First-principles data

| compound | space group | case | method | result |
|---|---|---|---|---|
| CdZn3S2Se2 | P3m1 | P substituting for Se (next to 1 Cd and 3 Zn), 12.5% P | PBE | lattice constant a 4.005 Å; lattice constant c 13.29 Å; mean distance from the doped site to its 4 nearest neighbours 2.390 Å; change in volume per atom -1.040 % |
| ordered Hf0.5Zr0.5N | C2/m | - | PBE | lattice constant a 12.25 Å; lattice constant b 3.176 Å; lattice constant c 5.503 Å; density 10.34 g/cm³; mean distance to the nearest neighbour 2.278 Å; β of the conventional cell 116.7 ° |
| ordered Hg0.5Zn0.5Te | P-4m2 | substitutional bismuth on the tellurium site, 12.5% Bi | PBE | lattice constant a 4.502 Å; lattice constant c 6.552 Å; mean distance from the doped site to its 4 nearest neighbours 2.786 Å; change in volume per atom 0.614 % |
| Li2ScTa | Pmm2 | - | LDA | lattice constant a 2.714 Å; lattice constant b 5.241 Å; lattice constant c 5.006 Å |
| MoSeS | C2/m | - | PBE+D3(BJ) | lattice constant a 25.47 Å; lattice constant b 3.211 Å; lattice constant c 5.549 Å; density 6.181 g/cm³; mean distance to the nearest neighbour 2.439 Å; β of the conventional cell 101.4 ° |
| RuCo | P3m1 | Fe substituting for Co (site 1 of 4), 25% Fe | PBEsol | lattice constant a 2.610 Å; lattice constant c 16.13 Å; mean distance from the doped site to its 12 nearest neighbours 2.554 Å; change in volume per atom -0.324 % |
| HfTaSi | Pnma | - | PBEsol | lattice constant a 6.915 Å; lattice constant b 3.571 Å; lattice constant c 8.363 Å |
| Ta3WMo3 | R3m | substitutional titanium on the tantalum site (site 3 of 3), under -2.25% of biaxial strain in the (0001) plane, 1 in 12 | PBEsol | lattice constant a 4.400 Å; lattice constant c 19.88 Å; mean distance from the doped site to its 14 nearest neighbours 2.917 Å; change in volume per atom -0.332 % |
| ordered Zr0.5Ti0.5C | R-3m | substitutional magnesium on the titanium site, 1 in 7 | PBEsol | lattice constant a 3.200 Å; lattice constant c 15.49 Å; mean distance from the doped site to its 6 nearest neighbours 2.298 Å; change in volume per atom 1.177 % |
| GaAl3In2N6 | P3m1 | - | PBE | lattice constant a 3.281 Å; lattice constant c 16.15 Å |
| ordered Ge0.25Si0.75 | P3m1 | - | PBEsol | lattice constant a 3.864 Å; lattice constant c 19.15 Å |
| WGeSi | Amm2 | Mn substituting for W (site 2 of 3), 8.33% Mn | PBE | lattice constant a 9.281 Å; lattice constant b 4.638 Å; lattice constant c 8.058 Å; mean distance from the doped site to its 10 nearest neighbours 2.650 Å; change in volume per atom -0.759 % |